{"compound": "tetragonal NaAgIn2S4", "space_group": "I-4, tetragonal", "method": "r²SCAN", "reciprocal of the direction-averaged inverse hole effective mass [mₑ]": 0.655}
{"compound": "rhombohedral Lu2TeH4", "space_group": "R-3m, rhombohedral", "method": "r²SCAN", "reciprocal of the direction-averaged inverse hole effective mass [mₑ]": 0.132, "Voigt–Reuss–Hill shear modulus [GPa]": 61.82, "Hill Young's modulus EH [GPa]": 148.8, "stiffness matrix element C11 [GPa]": 178.1, "stiffness matrix element C12 [GPa]": 41.36}
{"compound": "Mg2GeO4", "space_group": "I-42m", "method": "r²SCAN", "remark": "doubtful", "reciprocal of the direction-averaged inverse hole effective mass [mₑ]": 4.656}
{"compound": "monoclinic MgIn2Se2Te2", "space_group": "C2, monoclinic", "method": "LDA", "reciprocal of the direction-averaged inverse hole effective mass [mₑ]": 0.243}
{"compound": "monoclinic Sr3Ca3GeO8", "space_group": "C2/m, monoclinic", "method": "PBEsol", "remark": "doubtful", "reciprocal of the direction-averaged inverse hole effective mass [mₑ]": 1.112}
{"compound": "monoclinic Ca4PBiBr2", "space_group": "P2/m, monoclinic", "method": "LDA", "reciprocal of the direction-averaged inverse hole effective mass [mₑ]": 0.353}
{"compound": "tetragonal BeAu2SiSe4", "space_group": "I-42m, tetragonal", "method": "r²SCAN", "remark": "doubtful: the gap is so narrow that the bands may be inverted", "reciprocal of the direction-averaged inverse hole effective mass [mₑ]": 0.128}
{"compound": "trigonal In3Ga5Se5S3", "space_group": "P3m1, trigonal", "method": "MGGAC", "reciprocal of the direction-averaged inverse hole effective mass [mₑ]": 0.546}